r2SCAN run on rhombohedral CaLa2Cu9 (space group #166) finished: mean atoms-in-molecules (AIM) charge on Ca = 1.40 e, mean atoms-in-molecules (AIM) charge on La = 1.12 e, mean atoms-in-molecules (AIM) charge on Cu = -0.41 e
r2SCAN run on cubic Ti6Au2ON (space group #225) finished: mean atoms-in-molecules (AIM) charge on Ti = 1.39 e, mean atoms-in-molecules (AIM) charge on Au = -2.38 e, mean atoms-in-molecules (AIM) charge on O = -1.55 e, mean atoms-in-molecules (AIM) charge on N = -2.02 e
r2SCAN run on Ba2Zn3Sn (space group Fmmm) finished: mean atoms-in-molecules (AIM) charge on Ba = 1.22 e, mean atoms-in-molecules (AIM) charge on Zn = -0.45 e, mean atoms-in-molecules (AIM) charge on Sn = -1.10 e
r²SCAN+rVV10 run on triclinic C10H8ClCuN2S (space group #2) finished: mean atoms-in-molecules (AIM) charge on N = -1.31 e, mean atoms-in-molecules (AIM) charge on H = 0.10 e, mean atoms-in-molecules (AIM) charge on Cu = 0.65 e, mean atoms-in-molecules (AIM) charge on C = 0.19 e, mean atoms-in-molecules (AIM) charge on S = -0.08 e, mean atoms-in-molecules (AIM) charge on Cl = -0.70 e
r2SCAN run on orthorhombic Pd5Al2 (space group #62) finished: mean atoms-in-molecules (AIM) charge on Pd = -0.76 e, mean atoms-in-molecules (AIM) charge on Al = 1.91 e
r²SCAN+rVV10 run on monoclinic C8H20Br2CoN4O4 (space group #14) finished: mean atoms-in-molecules (AIM) charge on N = -0.74 e, mean atoms-in-molecules (AIM) charge on H = 0.18 e, mean atoms-in-molecules (AIM) charge on Co = 1.25 e, mean atoms-in-molecules (AIM) charge on C = 0.31 e, mean atoms-in-molecules (AIM) charge on O = -0.77 e, mean atoms-in-molecules (AIM) charge on Br = -0.66 e
r²SCAN+rVV10 run on rhombohedral CsKPb2Cl6 (space group #146) finished: mean atoms-in-molecules (AIM) charge on Cs = 0.88 e, mean atoms-in-molecules (AIM) charge on K = 0.88 e, mean atoms-in-molecules (AIM) charge on Pb = 1.33 e, mean atoms-in-molecules (AIM) charge on Cl = -0.74 e
r²SCAN+rVV10 run on tetragonal SrBiSe2F (space group #129) finished: mean atoms-in-molecules (AIM) charge on Sr = 1.63 e, mean atoms-in-molecules (AIM) charge on Bi = 1.13 e, mean atoms-in-molecules (AIM) charge on Se = -0.95 e, mean atoms-in-molecules (AIM) charge on F = -0.86 e
r2SCAN run on orthorhombic Zn5Al3 (space group #65) finished: mean atoms-in-molecules (AIM) charge on Zn = -0.33 e, mean atoms-in-molecules (AIM) charge on Al = 0.55 e
r2SCAN run on cubic CaLaAuGe (space group #216) finished: mean atoms-in-molecules (AIM) charge on Ca = 1.38 e, mean atoms-in-molecules (AIM) charge on La = 1.49 e, mean atoms-in-molecules (AIM) charge on Au = -1.30 e, mean atoms-in-molecules (AIM) charge on Ge = -1.58 e
r2SCAN run on hexagonal Y3Mg3CuGa2 (space group #189) finished: mean atoms-in-molecules (AIM) charge on Y = 1.51 e, mean atoms-in-molecules (AIM) charge on Mg = 1.31 e, mean atoms-in-molecules (AIM) charge on Cu = -3.16 e, mean atoms-in-molecules (AIM) charge on Ga = -2.65 e
r²SCAN+U run on tetragonal Bi2FeO6 (space group #136) finished: mean atoms-in-molecules (AIM) charge on Bi = 2.45 e, mean atoms-in-molecules (AIM) charge on Fe = 1.95 e, mean atoms-in-molecules (AIM) charge on O = -1.14 e
r²SCAN+U run on cubic Ba2CrTaO6 (space group #225) finished: mean atoms-in-molecules (AIM) charge on Ba = 1.58 e, mean atoms-in-molecules (AIM) charge on Cr = 1.90 e, mean atoms-in-molecules (AIM) charge on Ta = 2.94 e, mean atoms-in-molecules (AIM) charge on O = -1.33 e
r2SCAN run on orthorhombic CaPtIn (space group #62) finished: mean atoms-in-molecules (AIM) charge on Ca = 1.40 e, mean atoms-in-molecules (AIM) charge on Pt = -1.66 e, mean atoms-in-molecules (AIM) charge on In = 0.26 e
r2SCAN run on hexagonal CaYAl (space group #194) finished: mean atoms-in-molecules (AIM) charge on Ca = 1.20 e, mean atoms-in-molecules (AIM) charge on Y = 1.25 e, mean atoms-in-molecules (AIM) charge on Al = -2.45 e
r2SCAN run on orthorhombic PbSbO2Br (space group #63) finished: mean atoms-in-molecules (AIM) charge on Pb = 1.38 e, mean atoms-in-molecules (AIM) charge on Sb = 1.90 e, mean atoms-in-molecules (AIM) charge on O = -1.29 e, mean atoms-in-molecules (AIM) charge on Br = -0.70 e